First-principles data

- sapphire (Al2O3), nearest-neighbor La_{Al}–Ga_{Al} pair, charge +2, spin 1, about C1 symmetry, nucleus: O with 3 Al at 1.87 to 1.99 Å, with the most spin: PBEsol on HSE06 geometries isotropic ¹⁷O hyperfine coupling a -13.5 MHz, axial ¹⁷O hyperfine coupling b (A∥ = a + 2b) -36.4 MHz, quadrupole coupling eQVzz/h of ¹⁷O -6.47 MHz, net spin on the atom (in its Voronoi cell) 0.456 electrons
- o-HfO2 [Pca2_1, no. 29], nearest-neighbor Mg_{Hf}–Mg_{Hf} pair, charge -1, spin 1/2, about C1 symmetry, nucleus: O with 3 Hf at 2.12 to 2.21 Å and 1 Mg at 2.16 Å, 2.99 Å from the atom with the most spin: DFT-HSE06 (remark: this charge is never the stable one; the electron may be partly the host's own) isotropic ¹⁷O hyperfine coupling a -3.21 MHz, axial ¹⁷O hyperfine coupling b (A∥ = a + 2b) -3.60 MHz, quadrupole coupling eQVzz/h of ¹⁷O 1.22 MHz, field-gradient asymmetry η 0.54, net spin on the atom (in its Voronoi cell) 0.019 electrons, net s spin on the atom (in its PAW sphere) 0.001 electrons